First-principles data

InGaZnO4 with an amorphous structure, In atom (with a share of the trapped electrons; neighbours O at 2.16, 2.21, 2.32 and 2.33 Å; nearest metal Zn at 2.73 Å; 1.9 Å from the defect) at an O vacancy (charge 0; the missing O was bonded to 2 In, 1 Ga and 1 Zn; nearest metals In at 1.9 Å, Zn at 2.0 Å, Ga at 2.0 Å, In at 2.1 Å and Zn at 3.3 Å) | HSE06 on r²SCAN geometries (remark: such values missed their lab check, which had only other elements; a learned potential made the glass; the sign means little, as η is near 1) | C_Q(¹¹⁵In): 222 MHz | EFG tensor asymmetry: 0.86